Boltzmann equation in PET-OMat, on a structure that the potential relaxed and DFT didn't predicts that NaNi3O6 (C2/m) (temperature: 300) has an average fractional linewidth Γ/ω at room temperature from the phonon BTE with an ML potential of 1.84 %, a relative coherence contribution to the lattice thermal conductivity at room temperature (BTE, machine-learned potential) of 3.58 %, a relative contribution of four-phonon processes to the scattering of heat-carrying modes at room temperature, from the Boltzmann transport equation with a machine-learned potential of 7.5 % and a κ-weighted median phonon MFP (MLIP, BTE, 300 K) of 12.8 nm.

Boltzmann equation in PET-MAD, on a structure that the potential relaxed and DFT didn't predicts that cubic CsKPb₂O₃ (P2₁3) (temperature: 300) has an average fractional linewidth Γ/ω at room temperature from the phonon BTE with an ML potential of 20.52 %.

Boltzmann equation in PET-MAD, on a structure that the potential relaxed and DFT didn't predicts that RbIn5Te8 (I-4m2) (temperature: 300) has an average fractional linewidth Γ/ω at room temperature from the phonon BTE with an ML potential of 8.66 %.

Boltzmann equation in PET-MAD, on a structure that the potential relaxed and DFT didn't gives trigonal TlCu₂SbSe₄ (P3₁21) (temperature: 300) an average fractional linewidth Γ/ω at room temperature from the phonon BTE with an ML potential of 8.19 %.

Boltzmann equation in PET-MAD, on a structure that the potential relaxed and DFT didn't gives cubic Tl₃AsSe₃ (P2₁3) (temperature: 300) an average fractional linewidth Γ/ω at room temperature from the phonon BTE with an ML potential of 8.74 %.

Boltzmann equation in PET-MAD, on a structure that the potential relaxed and DFT didn't gives tetragonal RbReO₄ (I4₁/a) (temperature: 300) an average fractional linewidth Γ/ω at room temperature from the phonon BTE with an ML potential of 14.59 %.

Boltzmann equation in PET-MAD, on a structure that the potential relaxed and DFT didn't gives K2Ba7(O2)8 (P-1) (temperature: 300) an average fractional linewidth Γ/ω at room temperature from the phonon BTE with an ML potential of 16.87 %.

Boltzmann equation in PET-MAD, on a structure that the potential relaxed and DFT didn't predicts that CsRbWO2F4 (Cm) (temperature: 300) has an average fractional linewidth Γ/ω at room temperature from the phonon BTE with an ML potential of 9.30 %.

Boltzmann equation in PET-MAD, on a structure that the potential relaxed and DFT didn't predicts that tetragonal TlCuO (I4̄m2) (temperature: 300) has an average fractional linewidth Γ/ω at room temperature from the phonon BTE with an ML potential of 11.86 %.

Boltzmann equation in PET-MAD, on a structure that the potential relaxed and DFT didn't gives Ba2CaScN3 (Cmce) (temperature: 300) an average fractional linewidth Γ/ω at room temperature from the phonon BTE with an ML potential of 17.96 %.

Boltzmann equation in PET-MAD, on a structure that the potential relaxed and DFT didn't predicts that monoclinic Cs₂WO₂F₄ (Cm) (temperature: 300) has an average fractional linewidth Γ/ω at room temperature from the phonon BTE with an ML potential of 8.10 %.

Boltzmann equation in PET-OMat, on a structure that the potential relaxed and DFT didn't gives orthorhombic AgNiVO₄ (Pnma) (temperature: 300) an average fractional linewidth Γ/ω at room temperature from the phonon BTE with an ML potential of 14.35 %.